crystal  space group  case  functional  remark  result
Ag4Cu3  I4/mmm  (001) surface, 12.6 Å film  r2SCAN  -  vacuum work function 4.20 eV
ordered RbCl0.8I0.2  No. 139  (100)-oriented surface, 9.6 Å thin film  HSE06  -  computed minimum direct energy gap 4.063 eV
Ti5NbZn6  No. 71  (001)-oriented surface, 11.9 Å thin film  r2SCAN  -  computed electronic band gap 0.00 eV
Al8PAs5Sb2  No. 8  Zn_Al (site 3 of 8), 1/24 substitution  r2SCAN  -  lattice parameter a 7.040 Å; cell parameter along the b axis 4.070 Å; unit-cell parameter c 26.98 Å; mean distance between the dopant and its 4 nearest neighbours 2.475 Å; atomic volume change ΔΩ/Ω0 -0.195 %
Al2BAs3  No. 44  (010)-oriented surface, 11.4 Å thin film  optPBE-vdW  -  electron affinity (EA) 4.18 eV
La3Rh4Ga2  No. 12  (010)-oriented surface, 6.3 Å thin film  HSE06  -  computed electronic band gap 0.00 eV
VAu3  No. 129  (100)-oriented surface, 4.7 Å thin film  PBEsol  -  vacuum work function 4.71 eV
Hf3TaS2Te5Se  No. 6  -  HSE06+D3(BJ)  -  mean density of states in a window of roughly ±0.4 eV centred on EF 0.288 states/eV per atom; E_mix (ref. Hf3TaS2Se6 and Hf3TaS2Te6, both P2/m) 9.948 meV per atom
Ti2NbSn  Ama2  (110) surface, 4.3 Å film  r2SCAN  -  γ_surf 1.77 J/m2
MgO8Cl2  P21/c  neutral O vacancy (site 1 of 4), 44-atom cell, from the pure elements  PBEsol  -  E_form 0.77 eV
Mn2FeAs  No. 216  V_Mn⁰ (next to 4 As and 4 Mn), 32-atom supercell  PBEsol+DMFT  -  maximum dynamically screened moment of a d shell in the paramagnetic state 3.067 μ_B; largest equal-time local magnetic moment of any d shell 3.307 μ_B
α-PbO2-type SnO2  Pbcn  Lu substituting for Sn, 1 in 8  r2SCAN+rVV10  -  total spin moment ms of the cell 1 μ_B; maximum spin magnetic moment on a single atom 0.172 μ_B
AgBC4N4  No. 215  Cr_B, 1/4 substitution  WC  -  total spin moment ms of the cell 3 μ_B; maximum spin magnetic moment on a single atom 2.749 μ_B
MoPt5Cu4  No. 123  Pd_Pt (site 2 of 3), x_Pd = 20%  HSE06  -  mean density of states in a window of roughly ±0.4 eV centred on EF 0.487 states/eV per atom
Zr5Ru6Al  No. 12  Ta_Zr (site 3 of 3), 1/10 substitution  PBEsol  -  mean density of states in a window of roughly ±0.4 eV centred on EF 0.273 states/eV per atom
SnPtSSe3  No. 8  nanosheet, 1 layer thick  TASK  doubtful  valence band maximum below the vacuum level 5.99 eV
ordered Mg0.2Cd0.8O  No. 82  (100)-oriented surface, 3.9 Å thin film  mTASK  -  valence band maximum below the vacuum level 5.44 eV
MnSeO4  No. 63  -  r2SCAN  -  E_form -1.22 eV atom⁻¹
RhPd2Pt6  No. 71  -  HSE06  -  E_form 0.00 eV atom⁻¹
V2RhGa  No. 139  -  r2SCAN  -  lattice parameter a 4.124 Å; unit-cell parameter c 12.61 Å
TiPdP  -  (001)-cut slab, ~11 Å thick, indexed on the ordered crystal's axes, outermost Ti replaced by Hf  optB86b-vdW  -  vacuum work function 3.96 eV
ordered Ge0.8125Si0.1875  No. 160  Bi_Ge (site 9 of 13), 1/39 substitution  r2SCAN  -  lattice parameter a 4.012 Å; unit-cell parameter c 78.32 Å; mean distance between the dopant and its 4 nearest neighbours 2.709 Å; atomic volume change ΔΩ/Ω0 2.241 %
Mg3La3AuIn2  No. 157  V_La⁰, 27-atom simulation cell, with respect to the elemental phases  TM  doubtful: it includes the strain energy of another functional's geometry  E_form 3.47 eV
L12 ZrAl3  No. 221  (111)-oriented surface, 9.4 Å thin film  LDA  -  mean density of states in a window of roughly ±0.2 eV centred on EF 0.364 states/eV per atom
HfPd6Zn5  No. 65  (010)-oriented surface, 6.0 Å thin film  r2SCAN+SOC  doubtful: it includes the strain energy of another functional's geometry  γ_surf 1.48 J/m2
CaYAgIn  No. 216  Ge_In, 1/8 substitution  PET-OMAD-S (machine-learned potential)  -  substitutional energy -0.71 eV
NbWMo2  No. 71  (100)-oriented surface, 9.5 Å thin film  HISS  -  mean density of states in a window of roughly ±0.2 eV centred on EF 0.646 states/eV per atom
Cs4Au2AsP  No. 38  -  PBEsol  -  incompressibility 19 GPa
MnAuZn2  No. 119  -  PBEsol  without LO-TO splitting  maximum zone-center phonon frequency (no LO-TO splitting) 217 cm-1
PdAu2Cu2Zn2  No. 12  (001)-oriented surface, 18.8 Å thin film  optB88-vdW  doubtful: it includes the strain energy of another functional's geometry  γ_surf 1.56 J/m2
wurtz-stannite Ag2CdGeS4  -  Ga_Ag, 1/8 substitution  HSE06  doubtful: it includes the strain energy of another functional's geometry  substitutional energy 0.75 eV
K2Ag2ZrS4  C2  -  PBEsol  -  lattice parameter a 5.945 Å; cell parameter along the b axis 12.98 Å; unit-cell parameter c 5.930 Å